DFT results

When the high-k/metal gate stack of TiC over 2.5 nm HfO2 over 0.7 nm SiO2 with 2 N incorporated in the oxygen plane and 4 Ga in the contact plane is calculated with drift-diffusion with the PBEsol/HSE06 barrier, the gate voltage at threshold is 0.372 V.

We ran drift-diffusion with the PBEsol/HSE06 barrier on the TiN/HfO2 (2.1 nm)/SiO2 (0.5 nm) stack with 1 Y in the cap plane, 3 N in the O plane and 4 Mo in the contact plane and found that its gate voltage at threshold is 0.542 V and its channel charge density is 2.55 10¹²/cm².